{"formula": "the reaction H2* + Cl* → HCl* + H* on Ru(0001)", "xc": "harmonic transition-state theory on optB88-vdW//rev-vdW-DF2", "remark": "the same calculation in rev-vdW-DF2 missed its lab check on barriers; probably too high; only an estimate, as no saddle converged", "base-10 logarithm of the per-site forward rate constant in s⁻¹ at 200 °C and unit coverages": -0.3, "base-10 logarithm of the per-site forward rate constant in s⁻¹ at 300 °C and unit coverages": 2.3, "base-10 logarithm of the per-site forward rate constant in s⁻¹ at 400 °C and unit coverages": 4.1, "log10 of the site-normalized backward rate constant in s⁻¹ at unit coverages, 300 °C": 12.4}
{"formula": "the reaction Al(CH3)2Cl* → Al(CH3)Cl* + CH3* on Mo(111)", "xc": "harmonic transition-state theory on r2SCAN+rVV10//rev-vdW-DF2", "remark": "the same calculation in rev-vdW-DF2 missed its lab check on barriers", "log10 of the rate constant of the forward reaction in s⁻¹ at 200 °C": 7.2, "log10 of the rate constant of the forward reaction in s⁻¹ at 300 °C": 8.1, "log10 of the rate constant of the forward reaction in s⁻¹ at 400 °C": 8.7, "log10 of the site-normalized backward rate constant in s⁻¹ at unit coverages, 300 °C": 8.5, "log10 of the reactive sticking coefficient at 300 °C": 0.0}